Simulation summary

[r²SCAN] YVFe₁₁ (Imm2, #44), (1 1 0)-oriented surface: surface energy σ = 2.24 J/m^2
[r²SCAN] Nb₄FeP (I422, #97), (1 0 3)-oriented surface: surface energy σ = 2.59 J/m^2
[r²SCAN] Cs₂AgF₆ (I4/mmm, #139), (2 1 3)-oriented surface: surface energy σ = 0.14 J/m^2
[r²SCAN] MoNiP₈ (P3̄1c, #163), (101̄0)-oriented surface, spin-unpolarized: surface energy σ = 1.14 J/m^2
[r²SCAN] TaGa₃ (I4/mmm, #139), (1 0 1)-oriented surface: surface energy σ = 1.35 J/m^2
[r²SCAN] quaternary Heusler MnCoNiSn, (3 3 1)-oriented surface: surface energy σ = 1.76 J/m^2
[r²SCAN] MnFeSi₂ (P2₁, #4), (1 0 1̄)-oriented surface: surface energy σ = 1.75 J/m^2
[r2SCAN+rVV10] BaAs₂P (C2/m, #12), (2 2 1̄)-oriented surface: surface energy σ = 0.66 J/m^2